Calculated properties

wurtzite ZnO (space group P6₃mc), C_O, charge -1, spin 1/2, about C1 symmetry, nucleus: O with 4 Zn at 1.96 to 2.04 Å, 3.19 Å from the atom with the most spin by HSE06 → isotropic hyperfine parameter a for ¹⁷O -25.7 MHz, A_dip(¹⁷O) (A∥ = A_iso + 2A_dip) -5.89 MHz, e²qQ/h for ¹⁷O -0.24 MHz, quadrupolar asymmetry parameter ηQ 0.12, site spin magnetisation (Voronoi-cell integration) 0.037 electrons, spin-up minus spin-down s occupation in the atom's PAW sphere 0.003 electrons
monoclinic ZrO₂, Zrᵢ, charge -1, spin 1/2, about C1 symmetry, nucleus: O with 4 Zr at 2.14 to 2.26 Å, 2.15 Å from the atom with the most spin by PBEsol on HSE06 geometries → isotropic hyperfine parameter a for ¹⁷O -3.22 MHz, A_dip(¹⁷O) (A∥ = A_iso + 2A_dip) -1.89 MHz, site spin magnetisation (Voronoi-cell integration) 0.015 electrons
hexagonal La₂O₃ (space group P3̄m1), C_La, charge +3, spin 1, about C1 symmetry, nucleus: O with 5 La at 2.58 to 2.81 Å and 3 O at 2.73 to 2.92 Å, 4.26 Å from the atom with the most spin by HSE06 (remark: a lower, rearranged state exists; not fully relaxed) → isotropic hyperfine parameter a for ¹⁷O -21.8 MHz, A_dip(¹⁷O) (A∥ = A_iso + 2A_dip) -63.8 MHz, e²qQ/h for ¹⁷O -15.6 MHz, quadrupolar asymmetry parameter ηQ 0.00, site spin magnetisation (Voronoi-cell integration) 0.888 electrons, spin-up minus spin-down s occupation in the atom's PAW sphere 0.012 electrons
polar orthorhombic HfO₂ (space group Pca2₁), Si_Hf, charge +1, spin 1/2, about C1 symmetry, nucleus: O with 1 Si at 1.78 Å and 2 Hf at 2.48 to 2.72 Å, with the most spin by r2SCAN on HSE06 geometries (remark: the electron may be partly the host's own; in a test radical the isotropic part was over 25% off the all-electron value) → isotropic hyperfine parameter a for ¹⁷O -90.3 MHz, A_dip(¹⁷O) (A∥ = A_iso + 2A_dip) -106 MHz
monoclinic InGaZnO₄ (space group P2/m), Oᵢ, Ga and Zn ordered in rows, charge -1, spin 1/2, about Cs symmetry, nucleus: O with 1 Ga at 1.82 Å, 1 O at 2.08 Å, 2 Zn at 2.15 to 2.17 Å and 1 In at 2.31 Å, 2.08 Å from the atom with the most spin by DD-PBE0 on HSE06 geometries (remark: this charge is never the stable one; the state is in doubt) → isotropic hyperfine parameter a for ¹⁷O -94.2 MHz, A_dip(¹⁷O) (A∥ = A_iso + 2A_dip) -75.5 MHz, e²qQ/h for ¹⁷O -5.69 MHz, site spin magnetisation (Voronoi-cell integration) 0.443 electrons
monoclinic ordered Hf₀.₅Zr₀.₅O₂ (space group Pc), Ti_Hf, polar orthorhombic phase, Hf and Zr in alternate (001) planes, charge -1, spin 1/2, about C1 symmetry, nucleus: O with 2 Zr at 2.12 to 2.24 Å, 1 Ti at 2.14 Å and 1 Hf at 2.21 Å, 2.14 Å from the atom with the most spin by PBEsol on HSE06 geometries → isotropic hyperfine parameter a for ¹⁷O 2.68 MHz, A_dip(¹⁷O) (A∥ = A_iso + 2A_dip) -1.96 MHz, e²qQ/h for ¹⁷O -0.66 MHz, site spin magnetisation (Voronoi-cell integration) 0.018 electrons
alpha-quartz SiO₂ (space group P3₂21), Ptᵢ, charge -1, spin 1/2, about C1 symmetry, nucleus: O with 2 Si at 1.61 to 1.64 Å, 3.12 Å from the atom with the most spin by HSE06 (remark: this charge is never the stable one) → isotropic hyperfine parameter a for ¹⁷O -37.3 MHz, A_dip(¹⁷O) (A∥ = A_iso + 2A_dip) -2.71 MHz, e²qQ/h for ¹⁷O -5.51 MHz, quadrupolar asymmetry parameter ηQ 0.22, site spin magnetisation (Voronoi-cell integration) 0.040 electrons, spin-up minus spin-down s occupation in the atom's PAW sphere 0.004 electrons
alpha-Al2O3 (space group R-3c), C on O's site, charge 0, spin 1, about C2 symmetry, nucleus: O with 4 Al at 1.86 to 1.95 Å, 2.91 Å from the atom with the most spin, mean of 2 alike by r2SCAN on HSE06 geometries (remark: in a test radical the isotropic part was over 25% off the all-electron value) → isotropic hyperfine parameter a for ¹⁷O -3.11 MHz, A_dip(¹⁷O) (A∥ = A_iso + 2A_dip) -1.41 MHz
zircon-type HfSiO₄, V_O–V_O complex, charge +1, spin 1/2, about C2v symmetry, nucleus: O with 1 Si at 1.63 Å and 2 Hf at 2.14 to 2.22 Å, 3.51 Å from the atom with the most spin, mean of 4 alike by PBEsol on HSE06 geometries → isotropic hyperfine parameter a for ¹⁷O -3.23 MHz, A_dip(¹⁷O) (A∥ = A_iso + 2A_dip) -1.59 MHz, e²qQ/h for ¹⁷O -2.29 MHz, site spin magnetisation (Voronoi-cell integration) 0.020 electrons
rutile GeO₂ (space group P4₂/mnm), V_Ge, charge -1, spin 1/2, about Cs symmetry, nucleus: O with 1 O at 1.33 Å and 2 Ge at 1.93 to 2.03 Å, 1.33 Å from the atom with the most spin by r2SCAN on HSE06 geometries (remark: the state is in doubt; in a test radical the isotropic part was over 25% off the all-electron value) → isotropic hyperfine parameter a for ¹⁷O -28.0 MHz, A_dip(¹⁷O) (A∥ = A_iso + 2A_dip) -30.4 MHz
anatase (TiO₂), Cu_Ti, charge +2, spin 5/2, about Cs symmetry, nucleus: O with 3 Ti at 1.91 to 2.01 Å, 3.78 Å from the atom with the most spin, mean of 2 alike by PBEsol on HSE06 geometries (remark: a lower, rearranged state exists) → isotropic hyperfine parameter a for ¹⁷O -1.48 MHz, A_dip(¹⁷O) (A∥ = A_iso + 2A_dip) -2.19 MHz, e²qQ/h for ¹⁷O -1.12 MHz, site spin magnetisation (Voronoi-cell integration) 0.070 electrons
c-In₂O₃, Zn_In, charge 0, spin 1/2, on the In site with 6 O at a mean 2.19 Å, about C2 symmetry, nucleus: O with 1 Zn at 2.10 Å and 3 In at 2.22 to 2.42 Å, with the most spin, mean of 2 alike by HSE06 (remark: a lower, rearranged state exists) → isotropic hyperfine parameter a for ¹⁷O -51.6 MHz, A_dip(¹⁷O) (A∥ = A_iso + 2A_dip) -70.0 MHz, e²qQ/h for ¹⁷O -7.76 MHz, quadrupolar asymmetry parameter ηQ 0.15, site spin magnetisation (Voronoi-cell integration) 0.445 electrons, spin-up minus spin-down s occupation in the atom's PAW sphere 0.010 electrons
monoclinic Ga₂O₃, As_O, charge 0, spin 1/2, on the O site with 3 Ga at a mean 1.91 Å, about Cs symmetry, nucleus: O with 3 Ga at 1.84 to 1.96 Å, 3.2 Å from the atom with the most spin, mean of 2 alike by r2SCAN on HSE06 geometries (remark: this charge is never the stable one; in a test radical the isotropic part was over 25% off the all-electron value) → isotropic hyperfine parameter a for ¹⁷O -22.4 MHz, A_dip(¹⁷O) (A∥ = A_iso + 2A_dip) -4.53 MHz